Simulation summary

Compound; Symmetry; Case; Functional; Result
spinel MgSc2Se4; -; native Se interstitial (Se_{i}), in the growth limit that most favours this defect; r²SCAN with HSE06 band edges; energy of defect formation with the Fermi level at the gap centre 1.32 eV
β-Si3N4; P63/m; native N interstitial (N_{i}), in the growth limit that most favours this defect; r²SCAN with HSE06 band edges; E_form at the VBM (q = -3) 15.81 eV